Computed values

PBE+D3(BJ) run on SnSSe in C2/m finished: average spacing between neighboring layers = 5.917 Å
r2SCAN+D3(BJ) run on TiPt2S2Se4 in Cm finished: average spacing between neighboring layers = 5.751 Å